First-principles data

Task: estimate the r2SCAN result for Ta6W5Rh (space group Immm, #71).
Answer: nearest-neighbour bond length d(Ta–W) 2.77 Å and nearest-neighbour bond length d(Ta–Rh) 2.79 Å

Q: What does r2SCAN+rVV10 give for Rb3U3SnSe8 (space group R-3m, #166)?
A: The nearest-neighbour bond length d(U–Se) is 2.86 Å, the nearest-neighbour bond length d(Sn–Se) is 3.00 Å and the nearest-neighbour bond length d(Rb–Se) is 3.41 Å.

Task: estimate the r2SCAN result for Mn2CoNi9 (space group P4/mmm, #123).
Answer: formation energy per atom -0.1 eV per atom

Task: estimate the r2SCAN result for FeCo4 (space group R-3m, #166).
Answer: unscreened plasma energy of the conduction electrons 7.49 eV, lowest plasmon frequency 15.51 eV, LSPR quality factor −ε′/ε″ (λ = 633 nm) 0.15, solar absorptance of an opaque sample 31 %, luminous transmittance of a 10 nm thick film 28 % and hyperbolic bandwidth 0.00 eV

Q: What does r2SCAN give for MgAg3Au (space group Cmcm)?
A: The formation energy per atom is -0.2 eV per atom.

Task: estimate the r2SCAN result for LaY2Sn (space group P4/mmm, #123).
Answer: cell volume per atom 30 Å3/atom

Task: estimate the r2SCAN+rVV10 result for Sn2TaSe6 (space group C2/m, #12).
Answer: unscreened plasma energy of the conduction electrons 2.13 eV, smallest principal Drude plasma energy ħω_p 0.43 eV, lowest plasmon frequency 18.14 eV, solar absorptance of an opaque sample 64 %, luminous transmittance of a 10 nm thick film 49 % and hyperbolic bandwidth 0.38 eV

Q: What does r2SCAN give for Ag3AmS3 (space group R-3, #148)?
A: The DOS at EF is 0.45 per eV per atom.